Computed values

formula	space group	case	method	remark	result
monoclinic AlInTe3(100)	P21/c, No. 14	12.4 Å film	DFT (r2SCAN)	-	average nearest-neighbour interatomic distance 2.654 Å; geometric slab thickness excluding atomic radii 12.44 Å; shortest nearest-neighbor distance 2.584 Å
V3Rh7	-	(100) film, about 13 Å thick ({110} on the underlying cubic axes), with Co for the outermost Rh	DFT-PBEsol	doubtful	average nearest-neighbour interatomic distance 2.477 Å; distance between the outermost atomic planes 11.44 Å; distance from a substituted site to the nearest host atom in the film 2.355 Å
orthorhombic N2NbV(100)	Imm2, No. 44	7.1 Å film	DFT-PBEsol	-	average nearest-neighbour interatomic distance 2.042 Å; geometric slab thickness excluding atomic radii 5.651 Å; shortest nearest-neighbor distance 1.949 Å
t-tellurium(0001)	-	4.0 Å film	DFT-PBEsol	-	average nearest-neighbour interatomic distance 2.588 Å; geometric slab thickness excluding atomic radii 1.572 Å; shortest nearest-neighbor distance 2.588 Å
Ba2GaSe	Cmcm	(001) surface, 9.1 Å film	DFT (r2SCAN)	-	average nearest-neighbour interatomic distance 3.020 Å; geometric slab thickness excluding atomic radii 7.439 Å; shortest nearest-neighbor distance 2.412 Å
tetragonal NbPdZr2(110)	P4/mmm, No. 123	7.1 Å film	DFT (r2SCAN)	-	average nearest-neighbour interatomic distance 2.851 Å; geometric slab thickness excluding atomic radii 4.744 Å; shortest nearest-neighbor distance 2.775 Å
tetragonal Ru4VZr5(110)	P4/mmm, No. 123	9.1 Å film	DFT (r2SCAN)	doubtful	average nearest-neighbour interatomic distance 2.734 Å; geometric slab thickness excluding atomic radii 7.074 Å; shortest nearest-neighbor distance 2.657 Å
CrPdAs	Pnma	(001) surface, 7.5 Å film	DFT-PBEsol	-	average nearest-neighbour interatomic distance 2.466 Å; geometric slab thickness excluding atomic radii 5.832 Å; shortest nearest-neighbor distance 2.402 Å
monoclinic AuBaBi2Pt(010)	P21/m, No. 11	9.8 Å film	DFT (r2SCAN)	-	average nearest-neighbour interatomic distance 2.903 Å; geometric slab thickness excluding atomic radii 8.123 Å; shortest nearest-neighbor distance 2.696 Å
monoclinic ordered Ga0.75Al0.25As0.5Sb0.5(010)	Cm, No. 8	6.3 Å film	DFT (r2SCAN)	-	average nearest-neighbour interatomic distance 2.499 Å; geometric slab thickness excluding atomic radii 4.897 Å; shortest nearest-neighbor distance 2.422 Å
rhombohedral Co2YZn(11-20)	R3m, No. 160	4.0 Å film	DFT-PBEsol	-	average nearest-neighbour interatomic distance 2.370 Å; geometric slab thickness excluding atomic radii 2.717 Å; shortest nearest-neighbor distance 2.132 Å
RuFeIrSi	F-43m	(110) surface, 6.2 Å film	DFT (r2SCAN)	-	average nearest-neighbour interatomic distance 2.492 Å; geometric slab thickness excluding atomic radii 4.468 Å; shortest nearest-neighbor distance 2.447 Å